Formula  Symmetry  Functional  Remark  Result
Li2H6PtO6  P-3  PBEsol  doubtful: it includes the strain energy of another functional's geometry  E_f -1.2 eV per atom
PbAl2Si2O8  P-3  MS0  doubtful  harmonic mean of the directional hole effective masses 2.451 m0